formula & symmetry & case & functional & remark & result \\
\hline
W/o-Hf$_{0.5}$Zr$_{0.5}$O$_2$/W stack in short circuit ((001)-oriented Pca2_1 film, (110)-oriented metal) & - & single-domain ordered alloy film of 8 cation planes at a biaxial strain of +2%, atomically sharp contacts to bcc tungsten strained to match it, polarization with respect to the cubic fluorite phase & PBEsol with a finer k-mesh on r2SCAN+rVV10 geometries & the same calculation in r2SCAN+rVV10 missed its lab check; includes any change in the interface's bonding & change in electron Schottky barrier height on polarization reversal (P away from minus toward the electrode) -0.60 eV \\
h-BN & P63/mmc & N on B's site, at the measured lattice, charge +2, D3h symmetry, atom: the defect's N, with 3 N as neighbours & r²SCAN & - & Einstein frequency along the stiffest axis (all other atoms fixed) 1101 cm-1; second-highest vibrational wavenumber from the single-atom partial Hessian (all other atoms frozen) 1097 cm-1; single-atom vibrational frequency in the softest direction with all other atoms frozen 592 cm-1 \\
Pt(111) with one fcc-bound O atom per four top-layer Pt atoms (2×2 periodicity) & - & C atom (in C10H9Ru; bonded to 2 C and Ru, and to Pt of the surface) of the adsorbed product of the step RuCp2 → C10H9Ru* + H* (RuCp2 dissociates at a C-H bond of a ring), adsorbed at an areal density of 0.94/nm² & r2SCAN on r2SCAN+rVV10 geometries & the program warned about the relaxation's electronic state; the product may have lower forms & atoms-in-molecules (AIM) charge on C in the ground state -0.11 e; Q$_{Bader}$ of C (final state, incl. core-hole charge) -1.01 e; gain in QTAIM electron population of the adsorbate due to the core hole (exaggerates the charge transfer) 0.98 \\
dissociation of adsorbed SiH$_2$Cl$_2$ into SiH$_2$Cl* and Cl* on the Ni/Si-terminated (111) surface of NiSi at a Cl precoverage of 6.9 nm⁻² & - & surface cell area 1.16 nm² & harmonic transition-state theory on r2SCAN+rVV10//rev-vdW-DF2 & the same calculation in rev-vdW-DF2 missed its lab check on clean surfaces' barriers; the layer rearranges into a higher form than its reference, and a lower one may exist & 300 °C reverse rate constant per site at unit coverages, log10(k/s⁻¹) 1.0 \\
Ni$_2$Al$_3$ & No. 164 & D5_13, shear on the (0001) plane in the [-12-10] direction, remaining stresses relaxed to zero & RPBE & the indices depend on the axes' setting, which may be turned 180° about c from the usual one & true shear stress τ at γ = 1.4% 1.19 GPa; true shear stress τ at γ = 3.5% 2.95 GPa; true shear stress τ at γ = 7% 5.78 GPa; true shear stress τ at γ = 10.5% 8.46 GPa; true shear stress τ at γ = 14% 10.7 GPa; true shear stress τ at γ = 17.5% 12.3 GPa \\
BAs & F-43m & P on B's site at the B core of the 90° Shockley partial, Burgers vector 1/6⟨112⟩, line along ⟨110⟩, glide plane (111), core structure: glide set, with the double-period reconstruction, one defect per 13.5 Å of line & dielectric-dependent r2SCAN hybrid on r2SCAN geometries & the same calculation in r2SCAN missed its lab check in Si; includes the potential of a charged line, which depends on the cell & E$_b$ to the dislocation (q = +2, E$_b$ > 0 attractive) 2.45 eV \\
gas-phase reaction Al(CH$_3$)$_2$Cl + CH$_3$SH → Al(CH$_3$S)(CH$_3$)$_2$ + HCl & - & - & collision-limit rate theory on r2SCAN-D4//ωB97X-D3(BJ) & the same calculation in ωB97M-V missed its lab check on rates; no saddle was found, and the real rate may be far lower & upper bound on log10(k$_∞$/cm³ molecule⁻¹ s⁻¹) at 100 °C -18.9; upper bound on log10(k$_∞$/cm³ molecule⁻¹ s⁻¹) at 200 °C -17.1; upper bound on log10(k$_∞$/cm³ molecule⁻¹ s⁻¹) at 300 °C -15.9; upper bound on log10(k$_∞$/cm³ molecule⁻¹ s⁻¹) at 400 °C -15.0 \\
polar orthorhombic (Pca21) Hf0.5Zr0.5O2 with Er on 6.25% of the cation sites and compensating vacancies on 1.56% of the O sites & - & (111) film at 0% biaxial strain, one quasi-random Hf15Zr15Er2O63 cell, uniform polarization reversal through the tetragonal structure & r²SCAN & the same calculation in r2SCAN+rVV10 missed its lab check; real films switch at far lower fields & ideal coercive field from the steepest point of the switching energy profile, forward 10.9 MV/cm; intrinsic coercive field from the maximum slope of the switching path, backward 9.0 MV/cm \\
GaAlAs$_2$ in the P-4m2 structure with 6.25% Si occupancy of the As sublattice (1.4×10²¹ cm⁻³) & - & ordered alloy, periodically repeated neutral dopants, lattice constants fixed at the undoped r2SCAN values, no SOC & TASK on r2SCAN geometries & not checked against measurements & Γ-valley offset from the conduction band edge in the undoped material 0.159 eV; dopant-induced change in the offset of the zone-center conduction valley from the band edge 0.018 eV; separation above the conduction band edge of the valley at 0.94 of the way from Γ to M, undoped host 0.352 eV; change on doping of the conduction-band valley energy at 0.94 from Γ to M relative to E$_C$ -0.063 eV \\
aqueous cleavage of the Ge-O bond of Ge(OH)3-OSiH3 (a cluster model of SiGe's oxide) by oxalic acid & - & 3 additional explicit H₂O, etchant at 1 mol L⁻¹, associative reaction path & LC-ωPBE-D3(BJ)/SMD//B3LYP-D4 & this method missed its lab check & Gibbs energy ΔG of the post-reactive complex relative to the reactants at infinite separation (25 °C) 22.2 kJ/mol \\
4H-SiC & No. 186 & carbon–boron defect pair (CSi–BSi), lowest-energy configuration for each charge state & HSE & not checked against measurements & lowest principal value of the force dipole tensor at defect charge q = +1, Fermi level at the top of the valence band (positive when it dilates the crystal) -28.0 eV; intermediate principal component of the defect elastic dipole in charge state +1, Fermi energy at the valence-band maximum, positive for a defect that expands the host -20.5 eV; most positive principal value of the elastic dipole tensor for charge state +1, Fermi level pinned at the VBM (positive for an expansive defect) -7.8 eV \\
GaN(10-10), with one NH2 on each top Ga and one H on each top N & - & Mo atom (bonded to 2 O and 2 Cl, and to 2 N of the surface) of intact adsorbed MoO2Cl2, coverage 1.01 per nm² & r2SCAN ΔSCF on r2SCAN+rVV10 geometries & not checked against measurements; less sure for a transition metal in a compound & Mo 3d5/2 core-level shift in the initial-state approximation, referenced to Mo with 2 O and 2 Cl bonded neighbours in gaseous MoO$_2$Cl$_2$ -1.68 eV \\